Calculated properties

[RPBE//rev-vdW-DF2] elementary step cyclo[CCH2CH(O)CHCHCH]* → cyclo[CCHCH(O)CHCHCH]* + H* on the Mo(110) surface: activation energy (Ea) relative to the adsorbed reactant state = 0.46 eV
[r²SCAN ΔSCF on r²SCAN+rVV10 geometries] hydroxylated m-HfO2(-111) with terminal and bridging OH coverages of 2.3 and 2.3 nm⁻², C atom (bonded to 3 H and Al) of intact adsorbed AlMe2(OiPr), coverage 0.76 per nm² (remark: not checked against measurements): C 1s BE shift from the gas-phase DMAI value for C with bonds to 3 H and Al = -1.70 eV, initial-state part of the C 1s shift (relative to C bonded to 3 H and Al in gaseous AlMe2(OiPr)) = -0.67 eV, final-state (screening) part of the C 1s shift (relative to C bonded to 3 H and Al in gaseous AlMe2(OiPr)) = -1.03 eV
[RPBE//PBE0-D3(BJ)] the gas-phase reaction Si(CH3)3(N(C(CH3)(NCH(CH3)2))(CH(CH3)2)) → Si(CH3)3(N(C(CH3)(NCHCH3))(CH(CH3)2)) + CH3 (remark: not checked against measurements): ΔH_298K of reaction = 246.0 kJ mol⁻¹
[transition-state theory on rev-vdW-DF2//r²SCAN+rVV10] clean Cu(111), tetrakis(dimethylamido)hafnium adsorbed on a full inhibitor layer of CF3COOH (bound by CF3COOH → C2O2F3* + ½ H2; 6.1 per nm²), 1.48 nm² cell, gas at 10 Pa (remark: not checked against measurements; the adsorbed precursor is ionized, so this holds only at about one per cell; with estimated vibrations): log10 θeq of the intact molecule at 250 °C, neglecting reactions = -6.9
[r2SCAN meta-GGA] trigonal tungsten carbide (W2C) (space group P-31m), tungsten-site ruthenium (Ru_W), rich limits set by the pure elements or spontaneous vacancies, ignoring other compounds (remark: not checked against measurements): Ru impurity formation energy in the W-rich limit, referenced to bulk Ru = 0.56 eV, Ru impurity formation energy in the C-rich limit, referenced to bulk Ru = 0.52 eV
[HSE06 on r²SCAN geometries] amorphous In-Ga-Zn-O (In:Ga:Zn = 2:1:1), O atom (neighbours Ga at 1.92 Å (which has 6 O), In at 2.01 Å (5 O), In at 2.06 Å (4 O); 3.33 Å from the defect) at an O vacancy holding one H (charge -1; as H on metal; the missing O was bonded to 3 In and 1 Zn; nearest metals Zn at 1.9 Å, In at 2.2 Å, In at 2.2 Å, In at 2.8 Å and Zn at 3.5 Å) (remark: such values missed their lab check; a learned potential made the glass; it may ionize in a larger cell; metals trap two of the electrons, and in HSE06 such forms are almost never as stable as charge +1): ¹⁷O quadrupole coupling constant (C_Q) = 4.34 MHz, ηQ = 0.48
[RPBE] cubic Ni2ZrAl intermetallic (space group Fm-3m) (remark: not checked against measurements; the lattice has imaginary phonons at 295 K in one or more functionals): resistivity–mean free path product, constant-λ approximation = 9.73 ×10⁻¹⁶ Ω m²
[DFT-LDA] a bilayer of WSSe (S-W-Se from the bottom) on WSSe (Se-W-S from the bottom) in AbA BcB stacking, sites lettered from the bottom, anions in capitals, in an applied vertical field D/ε0, positive upward, atoms held fixed, steps are vacuum above minus below, without the applied field's own drop (remark: not checked against measurements): potential step at an applied field of -2 V/nm = -2254.7 mV, potential step at an applied field of -1 V/nm = -1175.1 mV, potential step at an applied field of -0.4 V/nm = -527.4 mV, potential step at an applied field of 0 V/nm = -95.5 mV, potential step at an applied field of 0.4 V/nm = 336.3 mV, potential step at an applied field of 1 V/nm = 983.9 mV